Task: estimate the RPBE at r2SCAN's lattice result for Mo on In's site next to N on O's site in bixbyite In2O3 (Ia-3) (charge +1, C1 symmetry).
Answer: bond length N-Mo (at the defect) 1.792 Å